Computed values

Within r2SCAN+D3(BJ), In4S2Se3Te (Pm) is found to have a formation energy of -0.64 eV/atom.
Pb2BeSnTe4 (P2/m) was studied in N12, where its volume equals 29.2 Å³/atom.